crystal & symmetry & method & result \\
\hline
InSSeZr & R3m & DFT (r2SCAN) & absorption cross section per unit volume of a small sphere in water from 400 to 700 nm 15 μm²/μm³; absorption cross section per unit volume of a small sphere in water from 700 to 1350 nm 13 μm²/μm³ \\
BCuHf & Cmcm & DFT (r2SCAN) & C44 78.8 GPa; C55 197 GPa; C66 117 GPa \\